Computed values

compound & space group & functional & formation energy [eV per atom] & lab value \\
\hline
AgAu$_6$Zn$_5$ & Cmmm & r2SCAN meta-GGA & -0.20 & - \\
CaGeTe$_2$ & R-3m & r²SCAN+rVV10 & -0.90 & - \\
Ni$_{15}$Te$_{12}$O$_{34}$Cl$_{10}$ & P-1 & r²SCAN+U & -1.18 & - \\
Mn$_3$Pt$_5$ & Cmmm & r2SCAN meta-GGA & -0.64 & - \\
CaYAsS & R3m & r2SCAN meta-GGA & -2.05 & - \\
inverse spinel MgFe$_2$O$_4$ & Imma & r²SCAN+U & -2.11 & MgFe2O4 (magnesioferrite, inverse spinel, Fd-3m): formation enthalpy -1427 kJ/mol (298 K) \\
Y$_6$FeGa$_2$ & P-62m & r2SCAN meta-GGA & -0.29 & - \\
ScPd$_2$Ga & P6$_3$/mmc & r2SCAN meta-GGA & -0.86 & - \\